DFT results

[optB88-vdW] InGaAlBAs3N in P1: average electron effective mass = 0.16 m_0
[PBEsol] strontium digallide (SrGa2) in I4_1/amd: average volume per atom = 24.4 Å^3/atom